amorphous Si3N4 surface with 4.3 NH2 nm⁻² and 4.3 NH nm⁻², bis(ethylcyclopentadienyl)ruthenium adsorbed on a full inhibitor layer of CF3COOH (bound by CF3COOH + NH2* → C2O2F3* + NH3; 3.4 per nm²), less one molecule per cell,, 1.16 nm² surface unit cell, gas-phase pressure of 10 Pa by transition-state theory on HSE06-D3(BJ)//r²SCAN+rVV10 (remark: not checked against measurements; one patch of a glass that a learned potential made; the slab has a lower form; with estimated vibrations) -> log10(θ) at adsorption-desorption equilibrium for the intact molecule, 250 °C, reactions ignored -7.4
a-HfO2 (6.7 OH/nm²), (cyclopentadienyl)tris(dimethylamido)hafnium adsorbed on a full inhibitor layer of iodoethane (bound by EtI → C2H5* + I*; 1.7 per nm²), less one molecule per cell,, 1.19 nm² surface unit cell, gas-phase pressure of 10 Pa by transition-state theory on HSE06-D3(BJ)//r²SCAN+rVV10 (remark: not checked against measurements; one patch of a glass that a learned potential made; with estimated vibrations) -> log10(θ) at adsorption-desorption equilibrium for the intact molecule, 250 °C, reactions ignored -0.6
amorphous Al2O3 with 7.2 OH per nm², dicarbonyl(methylcyclopentadienyl)(nitrosyl)molybdenum adsorbed on a full inhibitor layer of (dimethylamino)trimethylsilane (bound by SiMe3(NMe2) + H* → SiC3H9* + C2H7N; 2.7 per nm²), 1.11 nm² cell, gas at 10 Pa by transition-state theory on ωB97M-V//r²SCAN+rVV10 (remark: not checked against measurements; one patch of a glass that a learned potential made; the slab has a lower form; with estimated vibrations) -> log10(θ) at adsorption-desorption equilibrium for the intact molecule, 250 °C, reactions ignored -6.6
methylated amorphous SiO2 (a model of SiOCH), with 2.8 Si-CH3 and 1.4 OH per nm², butyl(dimethylamino)dimethylsilane adsorbed, 1.45 nm² cell, gas at 10 Pa by transition-state theory on rev-vdW-DF2//r²SCAN+rVV10 (remark: not checked against measurements; one patch of a glass that a learned potential made; the slab may have a lower form) -> log10(θ) at adsorption-desorption equilibrium for the intact molecule, 250 °C, reactions ignored -6.0